First-principles data

## PbTi$_{3}$O in Pm$\bar{3}$m
AM05 results
electronic density of states near the Fermi level (within about 0.2 eV): 1.287 states/eV per atom
spin polarization ratio near the Fermi energy: -7.18 %
largest on-site spin moment: 0.514 μ_B

## Ti6CdSn in Pmm2
DFT-PBEsol results
electronic density of states near the Fermi level (within about 0.2 eV): 0.975 states/eV per atom

## YGaSnSi in P4/mmm, +1% biaxial strain in the (110) plane
DFT-PBEsol results
remark: doubtful
electronic density of states near the Fermi level (within about 0.2 eV): 0.408 states/eV per atom

## ScAuGa in Imm2
DFT-r2SCAN results
electronic density of states near the Fermi level (within about 0.2 eV): 0.305 states/eV per atom
energy relative to the P$\bar{6}$m2 phase: -18.34 meV atom⁻¹

## ZnTi$_{2}$N MAX phase, ε$_{biax}$ = +2% in the (0001) plane
DFT-PBEsol results
electronic density of states near the Fermi level (within about 0.2 eV): 0.471 states/eV per atom
E$_{strained}$ − E$_{unstrained}$: 10.32 meV atom⁻¹
average of the two in-plane principal stresses (tension taken as positive): 6.682 GPa

## WTa$_{8}$ in I4/mmm, under +3.6% shear between [100] and [001]
DFT-r2SCAN results
electronic density of states near the Fermi level (within about 0.2 eV): 1.145 states/eV per atom
E$_{strained}$ − E$_{unstrained}$: 6.078 meV atom⁻¹
shear stress τ: 2.761 GPa

## Au$_{5}$Ta in P4/mmm, +1.5% uniaxial deformation along [100], cell otherwise fixed
DFT-PBEsol results
electronic density of states near the Fermi level (within about 0.2 eV): 0.456 states/eV per atom
E$_{strained}$ − E$_{unstrained}$: 2.688 meV atom⁻¹
uniaxial stress (+ tensile, − compressive): 3.378 GPa

## BiNiAu$_{6}$ in P4/mmm
DFT-PBEsol results
electronic density of states near the Fermi level (within about 0.2 eV): 0.393 states/eV per atom
Hill-averaged shear modulus G$_{H}$: 11.70 GPa
modulus of elasticity (Hill average): 34.16 GPa
elastic stiffness c11: 153.9 GPa
elastic stiffness c12: 137.4 GPa
elastic stiffness c13: 138.2 GPa

## Hf$_{3}$Sc$_{2}$N$_{4}$ in P$\bar{3}$m1
DFT-r2SCAN results
electronic density of states near the Fermi level (within about 0.2 eV): 0.278 states/eV per atom

## AlGaBr6 in Fm-3m
DFT (LDA) results
electronic density of states near the Fermi level (within about 0.2 eV): 0.532 states/eV per atom

## In$_{5}$Hf$_{4}$Zn in P4/mmm
DFT-r2SCAN results
electronic density of states near the Fermi level (within about 0.2 eV): 0.479 states/eV per atom

## CdTa$_{2}$ in I4/mmm
AM05 results
electronic density of states near the Fermi level (within about 0.2 eV): 1.106 states/eV per atom
⟨v$_{F}$⟩: 3.162 10⁵ m/s